Simulation summary

Cu2O(110) (Pn-3m) contacted by YNi2(110) (Fd-3m) was studied in r²SCAN+rVV10 with HSE06 band edges (remark: this method failed a lab check: a barrier's change between two metals on one substrate), where its electron barrier equals 0.495 eV and its hole barrier equals 1.46 eV.